DFT results

HfO2: monoclinic HfO2 with 1 Ag, 1 C, 1 O and 1 H added, in charge state +2, structure ed7beb; PBEsol; energy referenced to the starting point: 2.12 eV